Simulation summary

- InGaZnO₄ (amorphous), O atom (bonded to 3 In and 1 Zn; 2.98 Å from the defect) at an O vacancy holding two H (charge +2; as one H on metal and a hydroxyl; the missing O was bonded to 1 In, 1 Ga and 1 Zn; nearest metals Ga at 1.8 Å, In at 2.4 Å, Zn at 2.5 Å, Zn at 3.0 Å and Ga at 3.6 Å): LAK on r2SCAN geometries (remark: such values missed their lab check; a learned potential made the glass) ¹⁷O quadrupole coupling constant (C_Q) -3.29 MHz